| Formula | Symmetry | System | Functional | Remark | Result |
|---|---|---|---|---|---|
| monoclinic ZrO2 | P21/c | Co on Zr's site, charge -2, spin 3/2, about C1 symmetry, nucleus: O with 2 Zr at 1.99 to 2.01 Å and 1 Co at 2.16 Å, 2.16 Å from the atom with the most spin | r2SCAN on HSE06 geometries | in a test radical the isotropic part was over 25% off the all-electron value | isotropic ¹⁷O hyperfine coupling a -11.6 MHz; axial ¹⁷O hyperfine coupling b (A∥ = a + 2b) -3.01 MHz |
| alpha-Al2O3 | #167 | Ni_i, charge +3, spin 1/2, about Ci symmetry, nucleus: O with 4 Al at 1.89 to 2.09 Å and 1 Ni at 1.98 Å, 1.98 Å from the atom with the most spin, mean of 2 alike | PBEsol on HSE06 geometries | - | isotropic ¹⁷O hyperfine coupling a -44.5 MHz; axial ¹⁷O hyperfine coupling b (A∥ = a + 2b) -22.5 MHz; quadrupole coupling eQVzz/h of ¹⁷O 2.41 MHz; net spin on the atom (in its Voronoi cell) 0.130 electrons |
| HfO2 (hafnium oxide) | #29 | N_O-Ti_Hf pair, charge 0, spin 1/2, on the O site with 3 Hf at a mean 2.10 Å, about C1 symmetry, nucleus: O with 2 Hf at 2.04 to 2.14 Å and 1 Ti at 2.07 Å, 2.61 Å from the atom with the most spin | PBEsol on HSE06 geometries | this charge is never the stable one; the electron may be partly the host's own | isotropic ¹⁷O hyperfine coupling a -7.00 MHz; axial ¹⁷O hyperfine coupling b (A∥ = a + 2b) -8.82 MHz; quadrupole coupling eQVzz/h of ¹⁷O 1.32 MHz; net spin on the atom (in its Voronoi cell) 0.055 electrons |
| ordered Hf0.5Zr0.5O2 | #7 | Y_Zr-Va_O pair, polar orthorhombic phase, Hf and Zr in alternate (001) planes, charge +2, spin 1/2, on the O site with 1 Hf and 2 Zr at a mean 2.11 Å, about C1 symmetry, nucleus: O with 2 Hf at 2.06 to 2.34 Å, 1 Zr at 2.18 Å and 1 O at 2.30 Å, 2.3 Å from the atom with the most spin | PBEsol on HSE06 geometries | - | isotropic ¹⁷O hyperfine coupling a -27.0 MHz; axial ¹⁷O hyperfine coupling b (A∥ = a + 2b) -54.7 MHz; quadrupole coupling eQVzz/h of ¹⁷O -5.24 MHz; net spin on the atom (in its Voronoi cell) 0.354 electrons |
| monoclinic Ga2O3 | - | In_Ga-Mg_Ga pair, charge +1, spin 1, on the Ga site with 6 O at a mean 2.00 Å and the Ga site with 6 O at a mean 2.00 Å, about C1 symmetry, nucleus: O with 2 Ga at 1.91 to 2.10 Å and 1 Mg at 2.12 Å, 3.17 Å from the atom with the most spin | r2SCAN on HSE06 geometries | in a test radical the isotropic part was over 25% off the all-electron value | isotropic ¹⁷O hyperfine coupling a -46.7 MHz; axial ¹⁷O hyperfine coupling b (A∥ = a + 2b) -56.3 MHz |
| rutile TiO2 | P42/mnm | Cr on Ti's site, charge 0, spin 1, about C2 symmetry, nucleus: O with 2 Ti at 1.90 to 1.91 Å and 1 Cr at 2.08 Å, 2.08 Å from the atom with the most spin | HSE06 | - | isotropic ¹⁷O hyperfine coupling a 2.00 MHz; axial ¹⁷O hyperfine coupling b (A∥ = a + 2b) 0.58 MHz; quadrupole coupling eQVzz/h of ¹⁷O -2.35 MHz; field-gradient asymmetry η 0.43; net spin on the atom (in its Voronoi cell) -0.006 electrons; net s spin on the atom (in its PAW sphere) -0.001 electrons |